First-principles data

According to PBE, cubic H<sub>3</sub>KV [Pm-3m, No. 221] has a V/N of 11.8 Å³/atom.